First-principles data

According to r²SCAN+rVV10, C21H10BrClMnNO4 (P-1, triclinic) has an electrons per atom (filled shells, N 2p) of 3.5, a band centre from the valence band top (filled shells, N 2p) of -5.43 eV, an electrons per atom (filled shells, H 1s) of 0.7, a band centre from the valence band top (filled shells, H 1s) of -6.06 eV, an electrons per atom (filled shells, Mn 3d) of 5.8 and a band centre from the valence band top (filled shells, Mn 3d) of -1.49 eV.

According to r²SCAN+U, CoTi3Sn2(PO4)6 (P1) has a bulk over shear modulus of 1.17, a longitudinal sound speed of 5.51 km/s, a transverse sound speed of 3.48 km/s, a mean sound speed of 3.83 km/s, a Debye temperature of 485 K and a minimum lattice thermal conductivity of 1.3 W/(m K).